Simulation summary

gaseous B(PH3), name: (phosphine)boron; binary-encounter-Bethe (BEB) theory on G0W0 levels//ωB97X-D3(BJ) (remark: not checked against measurements; a ground state's spin is unsure); electron-impact total ionization cross section (TICS) at 50 eV 7.99 Å²; electron-impact total ionization cross section (TICS) at 70 eV 7.89 Å²; electron-impact total ionization cross section (TICS) at 100 eV 7.24 Å²; electron-impact total ionization cross section (TICS) at 200 eV 5.28 Å²; electron-impact total ionization cross section (TICS) at 500 eV 2.91 Å²; electron-impact total ionization cross section (TICS) at 1000 eV 1.72 Å²
Zn interface diffusion at the Cu(111) ∥ Ti(0001) CSL interface, near-coincidence match 4:3, rotated through 30°, Ti layer strained in plane by -0.6% and -0.6%; PBEsol (remark: the same calculation in r2SCAN missed its lab check; an idealized interface); relative energy of substitutional Zn, referenced to the most stable Zn state there 0.00 eV; substitutional zinc–copper vacancy pair energy relative to the most stable zinc state there 0.73 eV; relative energy of the Zn interstitial or interstitialcy, referenced to the most stable Zn state there 1.18 eV